First-principles data

double perovskite Ba2YSbO6 (space group Fm-3m) by DFT-r2SCAN => density-of-states mass of the electrons 0.43 mₑ, electron mass in the lightest direction 0.44 mₑ, electron mass in the heaviest direction 0.44 mₑ, electrons' distance to the next band at their edge 0.50 eV, density-of-states mass of the holes 7.19 mₑ, hole mass in the lightest direction 2.19 mₑ
Mg3N2 (space group P-3m1) by DFT-r2SCAN (remark: without LO-TO splitting) => top optical phonon 545 cm⁻¹